DFT-r2SCAN predicts that Mo₆Fe₇ μ phase has an electrons per atom (filled shells, Mo 4d) of 5.3, a band centre from the Fermi level (filled shells, Mo 4d) of -2.60 eV, an electrons per atom (filled shells, Fe 3d) of 6.7 and a band centre from the Fermi level (filled shells, Fe 3d) of -2.70 eV.

DFT-r2SCAN gives Sr₅Ni₂ (C2/c) an electrons per atom (filled shells, Ni 3d) of 9.2 and a band centre from the Fermi level (filled shells, Ni 3d) of -1.19 eV.

DFT-r2SCAN predicts that SrCaTiO₄ (I4mm) has an electrons per atom (filled shells, Ti 3d) of 2.0, a band centre from the valence band top (filled shells, Ti 3d) of -3.23 eV, an electrons per atom (filled shells, O 2p) of 5.1 and a band centre from the valence band top (filled shells, O 2p) of -1.90 eV.

DFT-r2SCAN gives Pa₄AmO₁₀ (R3̄m) an electrons per atom (filled shells, Pa 6d) of 1.4, a band centre from the Fermi level (filled shells, Pa 6d) of -6.95 eV, an electrons per atom (filled shells, Pa 5f) of 1.6, a band centre from the Fermi level (filled shells, Pa 5f) of -3.57 eV, an electrons per atom (filled shells, Am 6d) of 1.1 and a band centre from the Fermi level (filled shells, Am 6d) of -5.86 eV.

DFT-r2SCAN predicts that Sc₂Ti₄Cu₃N₃ (C2/c) has an electrons per atom (filled shells, Sc 3d) of 1.7, a band centre from the Fermi level (filled shells, Sc 3d) of -2.27 eV, an electrons per atom (filled shells, Ti 3d) of 2.7, a band centre from the Fermi level (filled shells, Ti 3d) of -2.46 eV, an electrons per atom (filled shells, Cu 3d) of 9.7 and a band centre from the Fermi level (filled shells, Cu 3d) of -3.16 eV.

r2SCAN+U gives LiMnTiF₆ (P321) an electrons per atom (filled shells, Mn 3d) of 5.1, a band centre from the valence band top (filled shells, Mn 3d) of -3.07 eV, an electrons per atom (filled shells, Ti 3d) of 1.9, a band centre from the valence band top (filled shells, Ti 3d) of -3.52 eV, an electrons per atom (filled shells, F 2p) of 5.7 and a band centre from the valence band top (filled shells, F 2p) of -5.78 eV.

DFT-r2SCAN gives Ba₄AgSb₃O₁₂ (Im3̄m) an electrons per atom (filled shells, Ag 4d) of 9.8, a band centre from the valence band top (filled shells, Ag 4d) of -1.77 eV, an electrons per atom (filled shells, Ba 5p) of 5.9, a band centre from the valence band top (filled shells, Ba 5p) of -11.72 eV, an electrons per atom (filled shells, Sb 5s) of 0.7 and a band centre from the valence band top (filled shells, Sb 5s) of -8.81 eV.

DFT-r2SCAN gives Fe2Rh5Pd (I4/mmm) an electrons per atom (filled shells, Fe 3d) of 6.4, a band centre from the Fermi level (filled shells, Fe 3d) of -3.56 eV, an electrons per atom (filled shells, Rh 4d) of 8.3, a band centre from the Fermi level (filled shells, Rh 4d) of -2.69 eV, an electrons per atom (filled shells, Pd 4d) of 9.2 and a band centre from the Fermi level (filled shells, Pd 4d) of -3.64 eV.

r2SCAN+rVV10 gives InSbCl₆ (P3) an electrons per atom (filled shells, Cl 3p) of 5.4 and a band centre from the valence band top (filled shells, Cl 3p) of -2.49 eV.

r2SCAN+rVV10 gives Tl₂AgAuTe₂ (P6̄m2) an electrons per atom (filled shells, Tl 6s) of 1.9, a band centre from the Fermi level (filled shells, Tl 6s) of -5.30 eV, an electrons per atom (filled shells, Tl 6p) of 1.2, an electrons per atom (filled shells, Ag 4d) of 9.8, a band centre from the Fermi level (filled shells, Ag 4d) of -4.63 eV and an electrons per atom (filled shells, Au 5d) of 9.7.

DFT-r2SCAN predicts that Ca₃Pd₈In (R3m) has an electrons per atom (filled shells, Pd 4d) of 9.4, a band centre from the Fermi level (filled shells, Pd 4d) of -2.74 eV, an electrons per atom (filled shells, In 5s) of 1.5, a band centre from the Fermi level (filled shells, In 5s) of -5.00 eV, an electrons per atom (filled shells, In 5p) of 2.0 and a band centre from the Fermi level (filled shells, In 5p) of -3.23 eV.

r2SCAN+rVV10 gives InSn₂Br₅ (I4/mcm) an electrons per atom (filled shells, Br 4p) of 5.3 and a band centre from the valence band top (filled shells, Br 4p) of -2.18 eV.

r2SCAN+rVV10 predicts that CsAcSnS₄ (P2₁/m) has an electrons per atom (filled shells, Cs 5p) of 6.0, a band centre from the valence band top (filled shells, Cs 5p) of -7.48 eV, an electrons per atom (filled shells, Ac 6d) of 1.7, an electrons per atom (filled shells, Ac 5f) of 0.5, a band centre from the valence band top (filled shells, Ac 5f) of -2.86 eV and an electrons per atom (filled shells, Sn 5s) of 1.1.

DFT-r2SCAN gives Ag₈Zn₂Sn (C2/m) an electrons per atom (filled shells, Sn 5p) of 3.4 and a band centre from the Fermi level (filled shells, Sn 5p) of -3.00 eV.

r2SCAN+rVV10 gives Rb2ScGaI6 (R-3) an electrons per atom (filled shells, Rb 4p) of 6.0, a band centre from the valence band top (filled shells, Rb 4p) of -10.58 eV, an electrons per atom (filled shells, Sc 3d) of 1.6, an electrons per atom (filled shells, Ga 4s) of 1.9, a band centre from the valence band top (filled shells, Ga 4s) of -3.29 eV and an electrons per atom (filled shells, Ga 4p) of 1.2.

DFT-r2SCAN predicts that Y2RhIr (P4/mmm) has an electrons per atom (filled shells, Y 4d) of 2.0, a band centre from the Fermi level (filled shells, Y 4d) of -2.68 eV, an electrons per atom (filled shells, Rh 4d) of 8.4, a band centre from the Fermi level (filled shells, Rh 4d) of -2.39 eV, an electrons per atom (filled shells, Ir 5d) of 8.1 and a band centre from the Fermi level (filled shells, Ir 5d) of -2.57 eV.

r2SCAN+U predicts that MgV₄O₈ (Pm) has an electrons per atom (filled shells, V 3d) of 3.0, a band centre from the valence band top (filled shells, V 3d) of -3.50 eV, an electrons per atom (filled shells, O 2p) of 5.0 and a band centre from the valence band top (filled shells, O 2p) of -4.69 eV.

DFT-r2SCAN gives Yb₂MgS₄ thiospinel an electrons per atom (filled shells, Yb 5d) of 1.9, an electrons per atom (filled shells, Yb 4f) of 13.2, a band centre from the valence band top (filled shells, Yb 4f) of -1.55 eV, an electrons per atom (filled shells, S 3p) of 4.8 and a band centre from the valence band top (filled shells, S 3p) of -1.74 eV.

DFT-r2SCAN predicts that CaPd₂Zn (R3̄m) has an electrons per atom (filled shells, Pd 4d) of 9.6, a band centre from the Fermi level (filled shells, Pd 4d) of -2.92 eV, an electrons per atom (filled shells, Zn 3d) of 10 and a band centre from the Fermi level (filled shells, Zn 3d) of -7.23 eV.

DFT-r2SCAN predicts that CaLa2Mg (Immm) has an electrons per atom (filled shells, La 5d) of 2.7, a band centre from the Fermi level (filled shells, La 5d) of -0.82 eV, an electrons per atom (filled shells, La 4f) of 0.1 and a band centre from the Fermi level (filled shells, La 4f) of -0.54 eV.

r2SCAN+rVV10 gives SmPaSe₄ (C2/m) an electrons per atom (filled shells, Sm 5d) of 1.8, an electrons per atom (filled shells, Pa 6d) of 2.7, an electrons per atom (filled shells, Pa 5f) of 1.6, a band centre from the valence band top (filled shells, Pa 5f) of -1.31 eV, an electrons per atom (filled shells, Se 4p) of 4.4 and a band centre from the valence band top (filled shells, Se 4p) of -1.93 eV.

r2SCAN+rVV10 gives Cs₂UO₂Br₄ (P2₁/c) an electrons per atom (filled shells, O 2p) of 4.4, a band centre from the valence band top (filled shells, O 2p) of -3.00 eV, an electrons per atom (filled shells, Br 4p) of 5.4 and a band centre from the valence band top (filled shells, Br 4p) of -0.88 eV.

DFT-r2SCAN predicts that Hf₂VFe₅B₂ (P4/mbm) has an electrons per atom (filled shells, B 2p) of 2.7 and a band centre from the Fermi level (filled shells, B 2p) of -3.88 eV.

DFT-r2SCAN gives LaGa₂Ge₂ (I4/mmm) an electrons per atom (filled shells, Ga 4p) of 2.1, a band centre from the Fermi level (filled shells, Ga 4p) of -4.21 eV, an electrons per atom (filled shells, Ge 4s) of 1.4, a band centre from the Fermi level (filled shells, Ge 4s) of -8.36 eV, an electrons per atom (filled shells, Ge 4p) of 2.6 and a band centre from the Fermi level (filled shells, Ge 4p) of -3.29 eV.

DFT-r2SCAN predicts that YCo₃Ga₂ (P6/mmm) has an electrons per atom (filled shells, Y 4d) of 2.2, a band centre from the Fermi level (filled shells, Y 4d) of -2.71 eV, an electrons per atom (filled shells, Co 3d) of 7.8, a band centre from the Fermi level (filled shells, Co 3d) of -2.35 eV, an electrons per atom (filled shells, Ga 4s) of 1.1 and a band centre from the Fermi level (filled shells, Ga 4s) of -7.31 eV.

DFT-r2SCAN gives Ba₃Ag₉In₂ (Immm) an electrons per atom (filled shells, In 5p) of 2.6 and a band centre from the Fermi level (filled shells, In 5p) of -2.49 eV.

DFT-r2SCAN predicts that Mg₂MnVN₄ (Pmn2₁) has an electrons per atom (filled shells, Mn 3d) of 5.1, a band centre from the Fermi level (filled shells, Mn 3d) of -3.22 eV, an electrons per atom (filled shells, V 3d) of 3.2, a band centre from the Fermi level (filled shells, V 3d) of -3.86 eV, an electrons per atom (filled shells, N 2p) of 4.5 and a band centre from the Fermi level (filled shells, N 2p) of -3.56 eV.

DFT-r2SCAN predicts that Sc₆C₂O (Pnnm) has an electrons per atom (filled shells, Sc 3d) of 1.8, a band centre from the Fermi level (filled shells, Sc 3d) of -1.80 eV, an electrons per atom (filled shells, C 2p) of 3.5, a band centre from the Fermi level (filled shells, C 2p) of -2.63 eV, an electrons per atom (filled shells, O 2p) of 5.0 and a band centre from the Fermi level (filled shells, O 2p) of -6.23 eV.

DFT-r2SCAN predicts that Ni₁₄ZnGa (Amm2) has an electrons per atom (filled shells, Ga 4p) of 2.9 and a band centre from the Fermi level (filled shells, Ga 4p) of -4.65 eV.

DFT-r2SCAN predicts that Fr₄Pb₃F₁₀ (I4/mmm) has an electrons per atom (filled shells, Pb 6s) of 1.9, a band centre from the valence band top (filled shells, Pb 6s) of -5.69 eV, an electrons per atom (filled shells, Pb 6p) of 0.7, a band centre from the valence band top (filled shells, Pb 6p) of -4.69 eV, an electrons per atom (filled shells, F 2p) of 5.7 and a band centre from the valence band top (filled shells, F 2p) of -3.67 eV.

DFT-r2SCAN gives Ni₉RuAl₂ (P4/mmm) an electrons per atom (filled shells, Ni 3d) of 8.8, a band centre from the Fermi level (filled shells, Ni 3d) of -2.25 eV, an electrons per atom (filled shells, Ru 4d) of 7.3, a band centre from the Fermi level (filled shells, Ru 4d) of -3.39 eV, an electrons per atom (filled shells, Al 3p) of 2.5 and a band centre from the Fermi level (filled shells, Al 3p) of -4.39 eV.

DFT-r2SCAN gives La₂Pt₄Ga₃Si (P4̄m2) an electrons per atom (filled shells, La 5d) of 2.1, a band centre from the Fermi level (filled shells, La 5d) of -2.82 eV, an electrons per atom (filled shells, La 4f) of 0.2, a band centre from the Fermi level (filled shells, La 4f) of -2.08 eV, an electrons per atom (filled shells, Pt 5d) of 8.9 and a band centre from the Fermi level (filled shells, Pt 5d) of -3.73 eV.